DFT results

## β-Si₃N₄(0001) with OH and NH coverages of 6.0 and 6.0 nm⁻², etch step (*N)2(*NH)Si(OH) + HF(g) + NH3(g) → (*N)(*NH)SiF(OH) + *NH + NH3(g) (HF breaking the Si-N back bond (to *N), with NH3 as the proton's relay), 1.50 nm² cell
HSE06-D3(BJ)//r2SCAN+rVV10 results
remark: not checked against measurements; a proton is already shared or passed in the adsorbed state; the surface is metastable, as it has a lower form
co-adsorption energy of both molecules before reaction (negative if bound): -1.43 eV

## amorphous phase of In-Ga-Zn-O with 1:4:1 cation stoichiometry, Zn atom (bonded to 5 O; 3.81 Å from the defect) at an O vacancy holding two H (charge +2; as one H on metal and a hydroxyl; the missing O was bonded to 3 Ga and 1 Zn; nearest metals Ga at 1.8 Å, Ga at 2.0 Å, Ga at 2.4 Å, Zn at 2.7 Å and Ga at 3.5 Å)
r²SCAN results
remark: such values missed their lab check; a learned potential made the glass; the sign means little, as η is near 1
quadrupole coupling C_Q of ⁶⁷Zn: -10.9 MHz
field-gradient asymmetry η: 0.90

## pristine (1̄11) facet of m-HfO₂, recoil ejection of O from the surface, kick 50° from the outward normal at a random open azimuth to the O atom, which has 2 O-Hf bonds to the surface and is outermost, 1.31 nm² cell at 0 K
r²SCAN results
remark: not checked against measurements
frozen-atom removal energy (to take neutral O far away with every atom frozen): 9.85 eV

## galena (PbS), F_S, in the growth that favours it most, with chemical potentials relative to the elements of -3.89 eV for F and -1.34 eV for S
r2SCAN+rVV10 with HSE06 band edges + a hydrogenic model with r2SCAN's band mass results
remark: not checked against measurements
formation energy with Fermi level at valence band top (charge 0): 0.91 eV

## pristine bixbyite In₂O₃(111) surface, ligand transfer O* + SiF4 → O-SiF3* + F*, which hands F to a top In atom (originally bonded to 5 O), 1.78 nm² cell
r2SCAN+rVV10 results
remark: not checked against measurements; a higher saddle may lie on the way; the ligand ends on another atom; the saddle covers only a later part of the step; the saddle covers only part of the step
reverse barrier: 0.77 eV

## monoclinic Ga₂O₃, (Be_Ga + Mg_Ga) complex, charge -1, spin 1/2, on the Ga site with 4 O at a mean 1.84 Å and the Ga site with 6 O at a mean 2.00 Å, about C1 symmetry, nucleus: O with 3 Ga at 1.86 to 1.96 Å, 2.61 Å from the atom with the most spin
HSE06 results
principal ¹⁷O hyperfine value (smallest in size): -4.43 MHz
principal ¹⁷O hyperfine value (middle in size): -4.48 MHz
principal ¹⁷O hyperfine value (largest in size): -50.2 MHz
core-polarization part of the isotropic ¹⁷O hyperfine coupling: 12.8 MHz

## HfC in Fm3̄m, cubic, F bound to the C vacancy, F next to 6 Hf, including the vacancy's formation, F taken from HF with release of H2, removed C referred to the pure element
r²SCAN results
remark: not checked against measurements
solution energy (without zero-point energy): -0.54 eV
solution energy (with zero-point energy): -0.61 eV

## bare cubic TaN(100), distorted, Cl atom (bonded to Ta of the surface) of reacted InCl3 (split into Cl2In (on Ta) and Cl (on Ta)), coverage 0.65 per nm²
r2SCAN ΔSCF on r2SCAN+rVV10 geometries results
remark: its lab check passed, but had no case like this; the thin slab distorts; the surface is metastable, as it has a lower form; the slab is probably too thin, so it may be 0.4 eV off; other products may be lower
core-level Cl 2p3/2 binding energy (from the Fermi level, calibrated to one measured line): 198.39 eV

## gas-phase abstraction pathway from Ga(CH₃)₃ + F to Ga(CH₂)(CH₃)₂ + HF
ωB97X-D3(BJ) results
Hirshfeld charge on the Ga in the first product: 0.49 e
F-H distance (new bond in the second product): 0.93 Å
F-H Mayer bond order (new bond in the second product): 0.97
Hirshfeld charge on the F in the second product: -0.22 e

## non-crystalline SiC hydrogenated to 42 at.% H (cell formula Si₄₀C₄₄H₆₀), reaction Si-Si + H2S → Si-SH + H-Si of one molecule with one Si-Si bond, at one 2.21 Å bond picked for a low transition state, with the attacked Si bonded to 1 H, 2 C and 1 Si, and the leaving Si to 3 C and 1 Si at angles of 88°, 100° and 115° to the bond, at the transition state
r2SCAN+rVV10 results
remark: the glass is a bond-switching model; other bonds change too; the attacked bond doesn't fully break
imaginary wavenumber with the rest of the glass held still: 507 cm-1
distance from the attacked Si to the leaving Si: 2.41 Å
distance from the attacked Si to the molecule's S: 2.94 Å
distance from the molecule's S to the transferred H: 2.03 Å
distance from the leaving Si to the transferred H: 1.77 Å

## Co₂Si in Pnma, orthorhombic, random substitution of silicon by cobalt, 12.0 per 100 lattice sites, or 36% of the Si sites, begun with parallel moments
PBEsol results
shortest distance from Si to the nearest Si: 2.88 Å
shortest distance from Si to the nearest Co: 2.26 Å
shortest distance from Co to the nearest Co: 2.29 Å

## wurtzite GaN in P63mc, Al on Ga's site next to Mn on Ga's site, charge +1, spin 3/2, about C1 symmetry
r2SCAN on HSE06 geometries results
net spin on all the Al atoms: 0.01 electrons
net spin on all the Ga atoms: 0.11 electrons
net spin on all the Mn atoms: 2.90 electrons
net spin on all the N atoms: -0.03 electrons